First-principles data

MgZnO2 [Cm] (Cm order) was studied in r²SCAN (remark: doubtful: it includes the strain energy of another functional's geometry), where its relative energy E_rel (reference: Pm ordering) equals -2.519 meV per atom.
Within GGA-PBEsol, MoSeTe [Pmmn] (remark: doubtful: it includes the strain energy of another functional's geometry) is found to have a relative energy E_rel (reference: Pm ordering) of -10.34 meV per atom.
In2Al2As2SbP [P1] (P1 order with 56% unlike pairs) was studied in GGA-PBEsol (remark: doubtful: it includes the strain energy of another functional's geometry), where its relative energy E_rel (reference: Pm ordering) equals -1.323 meV per atom.
Within r2SCAN+D4, BiSb3Te6 [C2/m] (remark: doubtful: it includes the strain energy of another functional's geometry) is found to have a relative energy E_rel (reference: Pm ordering) of -0.439 meV per atom.